HISS predicts that oxygen vacancy near the a-Hf0.5Zr0.5O2/a-SiO2 interface (a-Hf0.5Zr0.5O2 side, 2.7 Å from interface 1, local coordination 2 Hf + 1 Zr) (remark: one site in one model; a metastable level in HSE06; the glass itself may hold the carrier; includes a wider rearrangement of the stack; not converged with the cell's size; a lower structure may be missing; the same calculation in HSE06 missed its lab check) has a transition level above valence band of amorphous Hf0.5Zr0.5O2 (+2/+1) of 5.37 eV.